Calculated properties

Task: estimate the binary-encounter-Bethe (BEB) theory on Hartree-Fock orbitals with an ωB97M-V threshold result for gaseous SeMe(SH) (name: methyl(sulfanyl)selenium) (remark: not checked against measurements).
Answer: electron-impact ionisation rate coefficient for Maxwellian electrons at kT = 2 eV 5.4e-16 m³/s, electron-impact ionisation rate coefficient for Maxwellian electrons at kT = 3 eV 3.7e-15 m³/s, electron-impact ionisation rate coefficient for Maxwellian electrons at kT = 5 eV 2e-14 m³/s and electron-impact ionisation rate coefficient for Maxwellian electrons at kT = 10 eV 9.1e-14 m³/s